PET-OMat-S (machine-learned potential) predicts that the (100) facet of chromium arsenide (CrAs₂) (Cmc2₁, #36) (9.1 Å thin film) has a specific surface energy of 1.2 J/m^2.
r2SCAN meta-GGA predicts that Ge₃Si₁₃ (Pmm2, #25) has a lattice parameter a of 3.879 angstrom, a unit cell dimension b of 7.758 angstrom and a length of lattice vector c of 10.94 angstrom.
SevenNet-0 (machine-learned potential) gives a neutral Ta antisite on the Nb site (site 1 of 2) in tantalum niobium molybdenum sulfide (TaNb₂MoS₈) (Cm, #8) (24-atom simulation cell, with respect to the elemental phases) (remark: doubtful: it includes the strain energy of another functional's geometry) a formation energy E_f of -0.1 eV.
rev-vdW-DF2 predicts that MgZnSc4Se8 (F-43m) has a hole eff. mass (directional harmonic avg.) of 0.345 m_e and a formation energy referenced to the Fd3̄m phases of MgSc₂Se₄ and ZnSc₂Se₄ of 4.684 meV/atom.
HSE06 hybrid DFT gives Mg₄Pb₄Te₃SSe₄ (P1, #1) an average distance from Te to its 6 nearest neighbors of 3.067 angstrom.
r2SCAN meta-GGA predicts that V₂MoMn intermetallic (Fm3̄m, #225) has a V/N of 13 A^3/atom.
r2SCAN-L gives a neutral Pb vacancy (site 2 of 3) in Pb3CdSn3Te7 (P1) (28-atom cell, from the pure elements) (remark: doubtful: it includes the strain energy of another functional's geometry) a formation energy E_f of 1.3 eV.
DFT (PBEsol) gives a (112̄0) thin film of indium gold cobalt antimonide (In₂AuCoSb₂) (thickness t ≈ 9 Å (ordered-cell indices), Ga substitution at the outermost In sites) an average nearest-neighbor distance ⟨d_NN⟩ of 2.522 angstrom, a thickness between the outermost atoms of 6.993 angstrom and a shortest interatomic distance between a substituted site and the remainder of the film of 2.360 angstrom.
HSE06+D3 predicts that an ultrathin sheet of indium sulfide (In₂S₃) (Cm, #8) (2 layers thick) (remark: doubtful) has a CBM depth below vacuum of 4.8 eV.
revTPSS predicts that a Bi-on-In substitution in indium niobium oxide (InNbO₄) (P2/c, #13) (1 out of 4) has a calculated widest gap in the density of states around E_F of 2.591 eV and a calculated energy gap between occupied and unoccupied states of 2.591 eV.
vdW-DF-cx predicts that the (101̄0) facet of Mg₂Ag₃In intermetallic (P3̄m1, #164) (12.2 Å thin film) (remark: doubtful: it includes the strain energy of another functional's geometry) has a specific surface energy of 1.2 J/m^2.
DFT (PBEsol) predicts that a (110) thin film of HoPO₄ (slab thickness of about 10 Å) has a magnetization M of 0.7 μB per atom.
HSE06 hybrid DFT predicts that the (112̄0) facet of potassium chromium oxide (KCrO₂) (P6₃/mmc, #194) (4.6 Å thin film) (remark: not the ground state) has an E_vac − E_VBM of 3.0 eV.
TASK predicts that the (001) surface of TlCl (Fm-3m) (9.5 Å film) has an E_vac − E_VBM of 5.9 eV.
r2SCAN+rVV10 predicts that a neutral vacancy on the Te sublattice in CsLaSTe (R3m, #160) (28-atom supercell) (remark: doubtful: the moment doesn't fit the electron count, so bands are partly filled on this k-mesh) has a net spin magnetic moment per cell of 1.429 μB and a maximum site-projected spin moment of 0.076 μB.
DFT (PBEsol) predicts that nickel phosphide (Ni₈P) (I4/mmm, #139) has a near-Fermi-level density of states (DOS, window half-width ≈ 0.4 eV) of 1.346 states/eV per atom, a spin polarization near E_F of -26.62 % and a maximum site-projected spin moment of 0.332 μB.
r2SCAN meta-GGA gives a Rh-on-Sc substitution (8-fold site) in scandium silicide (Sc₅Si₃) (P6₃/mcm, #193) (1 out of 20) a near-Fermi-level density of states (DOS, window half-width ≈ 0.4 eV) of 0.615 states/eV per atom.
DFT (PBEsol) predicts that Hf4InBi (Cmmm) has a V/N of 22 A^3/atom.
DFT (PBEsol) gives a neutral B vacancy in HgB2SnO6 (R-3) (40-atom cell, from the pure elements) a formation energy E_f of 10.5 eV.
rMS-RPBEl predicts that the (110) facet of TiPdZn₂ intermetallic (F4̄3m, #216) (8.6 Å thin film) has a WF of 4.2 eV.
HISS predicts that the (100) facet of calcium manganese iridium germanide (CaMnIrGe₂) (I4̄m2, #119) (6.0 Å thin film) has a magnetization M of 0.8 μB per atom.
PET-OMat-S (machine-learned potential) predicts that yttrium scandium indium selenide (Y₂ScIn₃Se₆) (C2/m, #12) has a compression modulus of 38 GPa.
DFT (PBEsol) gives manganese iron germanide (MnFe₂Ge) (F4̄3m, #216) a near-Fermi-level density of states (DOS, window half-width ≈ 0.2 eV) of 1.098 states/eV per atom, a Fermi velocity averaged over the Fermi surface of 1.664 10⁵ m/s, a spin polarization near E_F of 47.07 %, a Voigt–Reuss–Hill shear modulus of 102.5 GPa, a Young's modulus E in the Hill approximation of 267.8 GPa and a stiffness matrix element C11 of 305.9 GPa.
r2SCAN meta-GGA predicts that Sc₄PS₄ (I4/m, #87) has a lattice parameter a of 8.274 angstrom and a length of lattice vector c of 5.224 angstrom.